{"formula": "interface of AlSb with Ga0.875In0.125Sb, pseudomorphic on Ga0.875In0.125Sb(001)", "xc": "HSE06 with spin–orbit coupling", "conduction-band offset (Ga0.875In0.125Sb minus AlSb) [eV]": -0.644, "valence-band offset (AlSb minus Ga0.875In0.125Sb) [eV]": -0.477, "computed bandgap of AlSb [eV]": 1.54, "computed bandgap of Ga0.875In0.125Sb [eV]": 0.416}
{"formula": "Pt3Ge (112)/ZnGeAs2 (110) stack", "xc": "r2SCAN+rVV10 with HSE06 band edges", "remark": "this method failed a lab check: a barrier's change between two metals on one substrate", "electron barrier height [eV]": 0.596, "hole barrier height [eV]": 0.425}
{"formula": "P-4m2 InGaSb2(100) [zincblende (110)] on R-3c InF3(01-12)", "xc": "r2SCAN+rVV10", "ideal work of separation (W_sep) [J/m^2]": 0.843, "shortest film–substrate distance [Å]": 1.91, "interface dipole Δ [eV]": -0.917}
{"formula": "Nb in contact with GaP (100)", "xc": "r2SCAN", "interface energy [J/m^2]": -0.561}
{"formula": "BaCO3 (001)/ZnO (10-10) junction", "xc": "r2SCAN+rVV10", "ideal work of separation (W_sep) [J/m^2]": 1.11, "shortest film–substrate distance [Å]": 2.04, "interface dipole Δ [eV]": -3.35}
{"formula": "YCo5 (0001)/Mg2Si (111) junction", "xc": "r2SCAN+rVV10", "shortest film–substrate distance [Å]": 2.29, "interface dipole Δ [eV]": 1.23}
{"formula": "CoSi (111)/Ag3Sn (100) junction", "xc": "r2SCAN+rVV10", "ideal work of separation (W_sep) [J/m^2]": 2.40, "shortest film–substrate distance [Å]": 2.47, "Φ(CoSi) − Φ(Ag3Sn) [eV]": 0.620}
{"formula": "tetragonal Co4Ga3Ta", "sg": "I4/mmm, No. 139", "xc": "r2SCAN", "lattice mismatch strain on MgO(001) (best symmetry-preserving match) [%]": 2.2, "area of the smallest interface cell matching the MgO(001) substrate to within 2% [Å²]": 150, "epitaxial strain on MgO(001) (best simple symmetry-preserving lattice match) [%]": 2.2, "misfit strain for the best simple lattice match to MgO(001) [%]": 2.2}
{"formula": "SrIn2O4 (001)/Si (111) interface", "xc": "r2SCAN+rVV10 with HSE06 band edges", "valence-band offset (SrIn2O4 minus Si) [eV]": -3.06, "conduction-band offset (SrIn2O4 minus Si) [eV]": -0.684}
{"formula": "rhombohedral ordered Ge0.125Si0.875", "sg": "R3m, No. 160", "xc": "HSE06", "HSE06 conduction-band complexity factor": 7.8, "HSE06 electron effective mass along the lightest direction [mₑ]": 0.28, "m_e* (HSE06, heaviest direction) [mₑ]": 0.29, "minimum vertical separation between the two lowest conduction bands near the CBM (HSE06) [eV]": 0.13, "assured Fermi surface complexity factor for electrons from HSE06": 7.8, "assured electron density-of-states effective mass (HSE06) [mₑ]": 1.10}
{"formula": "SrTl (110)/TiNiSn (110) stack, fit 2", "xc": "r2SCAN+rVV10 with HSE06 band edges", "remark": "this method failed a lab check: a barrier's change between two metals on one substrate", "electron barrier height [eV]": 0.0366, "hole barrier height [eV]": 0.559}
{"formula": "Au (111)/SnNb2O6 (100) junction", "xc": "r2SCAN+rVV10", "shortest film–substrate distance [Å]": 2.76, "interface dipole Δ [eV]": 1.40}
{"formula": "Cr3Ir on a-Al2O3", "xc": "r2SCAN", "remark": "a learned potential made the glass", "separated-electrode WF [eV]": 4.29, "work of adhesion W_ad for rigid separation [J/m^2]": 2.38}
{"formula": "Cu3TaS4 (110)/c-BN (110) junction", "xc": "r2SCAN+rVV10", "ideal work of separation (W_sep) [J/m^2]": 0.581, "shortest film–substrate distance [Å]": 1.92, "interface dipole Δ [eV]": -0.656}
{"formula": "Ag (110)/CuAlSe2 (110) junction, fit 3", "xc": "r2SCAN+rVV10", "remark": "this method failed a lab check: work of separation", "ideal work of separation (W_sep) [J/m^2]": 0.845}
{"formula": "CdCN2 (01-12)/Ba4As2O (001) interface", "xc": "r2SCAN+rVV10 with HSE06 band edges", "valence-band offset (CdCN2 minus Ba4As2O) [eV]": -1.00, "conduction-band offset (CdCN2 minus Ba4As2O) [eV]": 1.46}
{"formula": "RbN3 (001)/CdZnTe2 (001) [zincblende (100)] junction", "xc": "r2SCAN+rVV10", "ideal work of separation (W_sep) [J/m^2]": 0.439, "shortest film–substrate distance [Å]": 2.05, "interface dipole Δ [eV]": -3.52}
{"formula": "Zn0.3125Cd0.6875Se/Zn0.4375Mg0.5625S0.375Se0.625 on InP(001)", "xc": "HSE06 with spin–orbit coupling", "conduction-band offset (Zn0.4375Mg0.5625S0.375Se0.625 minus Zn0.3125Cd0.6875Se) [eV]": 0.881, "valence-band offset (Zn0.3125Cd0.6875Se minus Zn0.4375Mg0.5625S0.375Se0.625) [eV]": 0.540, "computed bandgap of Zn0.3125Cd0.6875Se [eV]": 1.56, "computed bandgap of Zn0.4375Mg0.5625S0.375Se0.625 [eV]": 2.98}
{"formula": "Ca4Sb2O (001)/cubic GaN (110) junction", "xc": "r2SCAN+rVV10", "ideal work of separation (W_sep) [J/m^2]": 1.60, "shortest film–substrate distance [Å]": 2.30, "interface dipole Δ [eV]": -0.784}
{"formula": "Pt (111)/K2Pt (111) stack", "xc": "r2SCAN+rVV10 with HSE06 band edges", "remark": "this method failed a lab check: a barrier's change between two metals on one substrate", "electron barrier height [eV]": 0.449, "hole barrier height [eV]": 1.38}
{"formula": "tetragonal NaPd4Zn8", "sg": "I4/mmm, No. 139", "case": "partner: Mg(0001), face: (1 1 0)", "xc": "a learned potential, on a structure that it relaxed and DFT didn't", "W_ad on Mg(0001) (MLIP energies and geometry, not DFT-relaxed) [J/m^2]": 1.76}
{"formula": "Fm-3m TaN(100) on Amm2 BaTiO3(100)", "xc": "r2SCAN+rVV10 with HSE06 band edges", "remark": "this method failed a lab check: a barrier's change between two metals on one substrate", "electron barrier height [eV]": 0.134, "hole barrier height [eV]": 3.38}
{"formula": "Fm-3m CrN(100) on Pm-3m RbMnF3(100)", "xc": "r2SCAN+rVV10", "ideal work of separation (W_sep) [J/m^2]": 1.88, "shortest film–substrate distance [Å]": 2.07, "interface dipole Δ [eV]": 1.05}
{"formula": "ZrTe (10-10)/Ti9Se2 (010) junction, fit 2", "xc": "r2SCAN+rVV10", "ideal work of separation (W_sep) [J/m^2]": 0.905, "shortest film–substrate distance [Å]": 2.73, "Φ(ZrTe) − Φ(Ti9Se2) [eV]": 0.622}
{"formula": "Ti2AlN (0001)/ZrRh3 (100) junction", "xc": "r2SCAN+rVV10", "ideal work of separation (W_sep) [J/m^2]": 5.77, "shortest film–substrate distance [Å]": 2.35, "Φ(Ti2AlN) − Φ(ZrRh3) [eV]": 0.129}
{"formula": "Pt (100)/BaHCl (001) junction", "xc": "r2SCAN+rVV10", "remark": "this method failed a lab check: work of separation", "ideal work of separation (W_sep) [J/m^2]": 0.816}
{"formula": "Sn (100)/rock salt-structured NbN (001)", "xc": "r2SCAN+rVV10", "separation work [J/m^2]": 1.14, "work of adhesion (capped at twice the metal surface energy) [J/m^2]": 1.14, "equilibrium contact angle [degrees]": 23.2, "equilibrium interface separation d_eq [Å]": 2.69}
{"formula": "TiAl (101)/C-terminated antiperovskite-structured Ti3AlC (001)", "xc": "r2SCAN+rVV10", "separation work [J/m^2]": 3.43, "work of adhesion (capped at twice the metal surface energy) [J/m^2]": 3.43, "equilibrium contact angle [degrees]": 47.5, "equilibrium interface separation d_eq [Å]": 1.96}
{"formula": "P-6m2 NbN(10-10) on Fm-3m PbSe(100)", "xc": "r2SCAN+rVV10 with HSE06 band edges", "remark": "this method failed a lab check: a barrier's change between two metals on one substrate", "hole barrier height [eV]": -0.173}
{"formula": "KI (100)/InNbO4 (010) interface", "xc": "r2SCAN+rVV10 with HSE06 band edges", "valence-band offset (KI minus InNbO4) [eV]": 0.788, "conduction-band offset (KI minus InNbO4) [eV]": 0.630}
{"formula": "Immm Na2PtO2(010) on Pnma YScO3(001), fit 4", "xc": "r2SCAN+rVV10 with HSE06 band edges", "valence-band offset (Na2PtO2 minus YScO3) [eV]": 1.38, "conduction-band offset (Na2PtO2 minus YScO3) [eV]": -1.74}
{"formula": "Cs2PtC2 (11-20)/monoclinic BiVO4 (010) interface, fit 2", "xc": "r2SCAN+rVV10 with HSE06 band edges", "valence-band offset (Cs2PtC2 minus BiVO4) [eV]": 2.46, "conduction-band offset (Cs2PtC2 minus BiVO4) [eV]": 0.837}